DFT results

compound & symmetry & case & method & theoretical minimum direct band gap [eV] \\
\hline
Ca2AgO6I & R3 & +4.5% uniaxial strain along [1-100], other dimensions held & r2SCAN-L & 1.587 \\